DFT results

CrNi$_{14}$Ga (P4/mmm), neutral Ni vacancy (site 2 of 5), simulation box of 32 atoms by r2SCAN meta-GGA → density of electronic states g(E) within roughly 0.4 eV on either side of the Fermi level 1.057 states/eV per atom, spin polarization around the Fermi energy -40.27 %, net spin magnetisation per cell 21.09 μ_B, maximum local spin moment 2.684 μ_B